Calculated properties

amorphous In-Ga-Zn-O (In:Ga:Zn = 2:1:3), Zn atom (bonded to 5 O; 2.57 Å from the defect) at interstitial H (charge -1; as a hydroxyl; nearest metals Zn at 2.5 Å, Zn at 2.5 Å, Zn at 2.6 Å, In at 2.7 Å and In at 2.7 Å)
functional: r2SCAN
remark: such values missed their lab check; a learned potential made the glass; metals trap two of the electrons, and in HSE06 such forms are almost never as stable as charge +1; includes a lasting rearrangement of the glass
⁶⁷Zn NMR quadrupolar coupling parameter C_Q: -28.7 MHz
EFG tensor asymmetry: 0.72

gaseous P(tBu)Cl2, name: (tert-butyl)dichlorophosphine
functional: B2GP-PLYP-D3(BJ)//ωB97X-D3(BJ)
vertical ionization energy: 9.19 eV

Mo3Si(110) slab with one C atom substituted at the Mo site 2.4 Å below its Si-terminated surface
functional: rev-vdW-DF2
remark: this method missed its lab check on pure metals; a host atom moved far off its site
energy cost of replacing one molybdenum atom by carbon, relative to gaseous CH4 less 2 H2 and to solid molybdenum: 3.93 eV
segregation energy relative to the equivalent site 4.1 Å below the surface (negative if this site is favored): -0.11 eV

ZrN in Fm-3m, Ru on N's site, rich limits set by the pure elements or spontaneous vacancies, ignoring other compounds
functional: optB86b-vdW on r²SCAN geometries
remark: not checked against measurements
solution energy of Ru under Zr-rich conditions, relative to bulk Ru: 3.68 eV
solution energy of Ru under N-rich conditions, relative to bulk Ru: 6.49 eV

isolated neutral N–Lu diatomic system, vs. E_cm, classical scattering on the repulsive part of V(r), lowest state found
functional: scalar-relativistic ωB97M-V
remark: not checked against measurements
MTCS at 100 eV: 2.60 Å²
MTCS at 300 eV: 1.62 Å²
MTCS at 1000 eV: 0.835 Å²
MTCS at 3000 eV: 0.399 Å²

Ge interstitial in a-Si3N4, ensemble mean over amorphous models, lowest-energy site in each
functional: HSE06 on r²SCAN geometries
remark: not checked against measurements; a learned potential made the glass; the guest binds to a flaw of the glass in some cells
transition level ε(2+/0) measured from the VBM: 1.81 eV

NiAs-type BiPt in #194
functional: r²SCAN + spin-orbit coupling + Boltzmann transport
remark: the same calculation in r2SCAN missed its lab check
electron-phonon resistivity at 373 K along [100]: 17.6 μΩ cm
phonon-limited electrical resistivity along c at 373 K: 25.7 μΩ cm
directionally averaged electron-phonon resistivity at 373 K: 19.7 μΩ cm

clean W(110), tris(dimethylamino)(methyl)silane adsorbed, 1.13 nm² surface unit cell
functional: rev-vdW-DF2//r²SCAN+rVV10
remark: this method missed its lab check on desorption
E_ads of the molecule (negative = bound): -1.60 eV

TiBr4 adsorbed on bare anatase TiO2(101), coverage 0.86 per nm², intact
functional: r²SCAN+rVV10
surface deformation energy: 2.56 eV
energy cost of distorting the adsorbate from its free geometry to its adsorbed geometry: 3.78 eV
interaction energy of the deformed adsorbate and surface: -8.10 eV
non-local dispersion part of the adsorption energy: -0.69 eV
ΔZPE of adsorption: 0.03 eV
harmonic wavenumber of the highest-frequency adsorbate mode: 401 cm-1

wurtzite AlN in P63mc, vacancy of Al next to a vacancy of N, charge -1, spin 1/2, about Cs symmetry, nucleus: N with 4 Al at 1.84 to 1.93 Å, 3.13 Å from the atom with the most spin, mean of 2 alike
functional: HSE06
spin-up minus spin-down p occupation in the atom's PAW sphere: 0.019 electrons

gas-phase ion-pair formation e⁻ + Cu(NH2)(acac) → Cu(NH2)⁺ + acac⁻ + e⁻, acac: acetylacetonato
functional: r²SCAN-D4//ωB97X-D3(BJ)
remark: not checked against measurements
thermodynamic energy threshold E_thr at 0 K: 8.85 eV

1 ML H(fcc)/Ru(0001), Si atom (in I3Si; bonded to 3 I, and to Ru of the surface) of reacted SiI4 (split into I3Si (on Ru) and I (on Ru)), adsorption density 0.99 nm⁻²
functional: RPBE ΔSCF on r²SCAN+rVV10 geometries
remark: not checked against measurements; other products may be lower
Si 2p3/2 chemical shift from silicon bonded to 4 I in the free SiI4 molecule, vacuum-referenced by adding the adsorbate-free surface's work function: -2.87 eV

SiH4 on Ge(110) terminated by one H atom per surface Ge atom, undissociated, 0.74 molecules/nm²
functional: ωB97M-V//r²SCAN+rVV10
remark: not checked against measurements
binding energy to the surface (negative if bound): -0.19 eV

Si40O40N18C10H14 model of amorphous SiOCN with 11 at.% hydrogen, one CH4 molecule, most stable site in a single supercell, center 2.76 Å from the nearest unperturbed host atom, shortest guest–host distance d(H–H) = 2.38 Å, static
functional: r²SCAN+rVV10
remark: the glass is a bond-switching model
rigid-host harmonic frequency ω of guest mode 13 (in descending order of frequency): 130 cm-1
rigid-host harmonic frequency ω of guest mode 14 (in descending order of frequency): 110 cm-1
rigid-host harmonic frequency ω of guest mode 15 (in descending order of frequency): 80 cm-1

SrTiO3 (perovskite), (111) film, +2% epitaxial strain, P1 phase, pseudocubic setting a ≤ b ≤ c
functional: LDA
remark: not checked against measurements; functionals give different space groups
cell length a: 3.888 Å
unit cell parameter b: 3.889 Å
lattice constant c: 3.890 Å
volume per formula unit: 58.77 Å³
⟨B–X–B⟩ angle (B = octahedral cation, X = bridging anion): 169.7 °
largest departure of a unit-cell angle from 90°: 1.3 °

orthorhombic GaRhY in #62, at the r2SCAN equilibrium geometry, lattice constants ordered b < a < c
functional: PBEsol
ballistic conductance per unit area across the (001) plane: 0.245 ×10¹⁵ S/m²
ballistic conductance per unit area across the (100) plane: 0.462 ×10¹⁵ S/m²
ballistic conductance per unit area across the (010) plane: 0.625 ×10¹⁵ S/m²
ballistic conductance per unit area across the (110) plane: 0.625 ×10¹⁵ S/m²
ballistic conductance per unit area across the (101) plane: 0.386 ×10¹⁵ S/m²
ballistic conductance per unit area across the (011) plane: 0.563 ×10¹⁵ S/m²

Cl-covered Si(110), reaction GeH4(g) + Cl* → GeH3* + HCl(g) (exchange with a surface group; the two bonds swap partners) at a surface Si atom, 1.25 nm² cell
functional: HSE06-D3(BJ)//r²SCAN+rVV10
remark: not checked against measurements; includes a rearrangement after desorption; includes the strain of a crowded layer
energy needed to release the adsorbed product into the gas phase: -2.25 eV

porous OSG (SiCOH) network of composition Si27C18O45H54 with three Si atoms for every two methyl groups, one Ne atom, at the bottleneck of one simulation cell, centered 2.89 Å from the nearest atom of the unperturbed glass, shortest guest–host contact Ne···H 2.91 Å
functional: r²SCAN on r²SCAN+rVV10 geometries
remark: not checked against measurements; the glass is a bond-switching model; a lower path may be missing; the top is approximate, as no saddle converged
activation energy for permeation, from the gas phase to the top of the easiest path through the glass: -0.02 eV
E_a for diffusion (highest transition state on the easiest route through the glass vs. the most stable site): 0.02 eV

bare Rh(111), reaction C5H5* + H* → CpH (ligand's removal by adsorbed hydrogen; following CpH → C5H5* + H*), 0.99 nm² cell
functional: rev-vdW-DF2//r²SCAN+rVV10
remark: not checked against measurements; its electronic state is in doubt; r2SCAN+rVV10's magnetism here may be an artefact
ΔE_rxn (separated products): 2.89 eV
reaction energy with products still adsorbed: 0.66 eV
energy needed to release the adsorbed product into the gas phase: 2.23 eV

gas-phase reaction GaMe2(iBu) → GaMe2 + iBu
functional: a collision-limit estimate on ωB97M-V//PBE0-D3(BJ)
remark: not checked against measurements
log10(k∞,max/s⁻¹) at 200 °C: -14.0
log10(k∞,max/s⁻¹) at 300 °C: -8.2
log10(k∞,max/s⁻¹) at 400 °C: -4.0

gas-phase dissociative ionization e⁻ + GeH2(NMe2)2 → GeH2(NMe2)⁺ + NMe2 + 2 e⁻
functional: r²SCAN-D4//ωB97X-D3(BJ)
remark: not checked against measurements
thermodynamic energy threshold E_thr at 0 K: 9.21 eV

Ru(0001) surface covered by disordered RuO2 with 3.8 OH/nm² (Ru native-oxide model), reaction O-H* + Hf(NMe2)4 → O-Hf(NMe2)3* + HNMe2 (Hf(NMe2)4 = tetrakis(dimethylamido)hafnium) at a full inhibitor layer of (dimethylamino)trimethylsilane (bound by SiMe3(NMe2) + H* → SiC3H9* + C2H7N; 2.5 per nm²), 1.57 nm² slab cell, gas phase at 10 Pa
functional: transition-state theory on rev-vdW-DF2//r²SCAN+rVV10
remark: not checked against measurements; a surface atom is drawn up, over an unknown barrier; from a constrained structure, not a true saddle; its electronic state is in doubt; one patch of a glass that a learned potential made; the separated products may be too high; the top may be a constrained point on the way into the layer; with estimated vibrations
log10 of net reaction events per site per second at 150 °C, disregarding competing reactions: -14.1
log10 of net reaction events per site per second at 250 °C, disregarding competing reactions: -12.4
log10 of net reaction events per site per second at 350 °C, disregarding competing reactions: -11.3

zincite (OZn), As on the Zn site, most favourable atomic arrangement for each defect charge
functional: HSE06
remark: not checked against measurements
algebraically smallest eigenvalue of P_ij, the elastic dipole tensor, in the +3 charge state with E_F at the valence-band edge (positive if the crystal expands): 11.5 eV
middle principal elastic dipole moment at charge +3, Fermi level at VBM (sign convention: positive expands the crystal): 15.3 eV
largest principal value of the elastic dipole tensor in charge state +3 with the Fermi level at the VBM (positive for lattice expansion): 15.3 eV

4H-CSi in #186, complex of N on the C site and P on the C site, 4H polytype, charge +1, spin 1/2, on the hexagonal site of C and the hexagonal site of C, about C1 symmetry, nucleus: Si with 2 C at 1.85 Å, 1 N at 1.88 Å and 1 P at 2.20 Å, with the most spin
functional: DD-PBE0 on HSE06 geometries
remark: sensitive to the k-mesh; the isotropic part lacks core polarization
isotropic hyperfine constant a(²⁹Si): -84.9 MHz
A_dip(²⁹Si) (A∥ = A_iso + 2A_dip): -23.5 MHz